First-principles data

amorphous SiO₂ with 4.1 OH/nm², reaction O-H* + RuCpEt(CO)2 → O-RuEt(CO)2* + CpH (RuCpEt(CO)2 = dicarbonyl(cyclopentadienyl)(ethyl)ruthenium) at a full inhibitor layer of bis(dimethylamino)dimethylsilane (bound by SiMe2(NMe2)2 + H* → SiC4H12N* + C2H7N; 2.1 per nm²), less one molecule per cell,, in-plane cell area 1.45 nm² by r2SCAN+rVV10 (remark: one patch of a glass that a learned potential made; the reference layer relaxed to a lower form; the slab has a lower form) -> reacting H-C distance at the transition state 1.28 angstrom, reacting Ru-O distance at the transition state 2.33 angstrom, reacting O-H distance at the transition state 1.34 angstrom, reacting Ru-C distance at the transition state, shortest of 5 2.29 angstrom, largest of 5 reacting Ru–C interatomic distances at the saddle point 2.87 angstrom
a-Si₂N₂O surface with 1.7 NH₂ nm⁻², 3.4 OH nm⁻² and 3.4 NH nm⁻², reaction O-H* + Ru(EtCp)2 → O-Ru(EtCp)* + EtCpH (Ru(EtCp)2 = bis(ethylcyclopentadienyl)ruthenium) at a full inhibitor layer of (dimethylamino)trimethylsilane (bound by SiMe3(NMe2) + H* → SiC3H9* + C2H7N; 2.5 per nm²), less one molecule per cell,, in-plane cell area 1.18 nm² by r2SCAN+rVV10 (remark: one patch of a glass that a learned potential made; the slab has a lower form) -> reacting H-C distance at the transition state 1.16 angstrom, reacting Ru-O distance at the transition state 2.83 angstrom, reacting O-H distance at the transition state 1.68 angstrom, reacting Ru-C distance at the transition state, shortest of 5 2.18 angstrom, largest of 5 reacting Ru–C interatomic distances at the saddle point 2.43 angstrom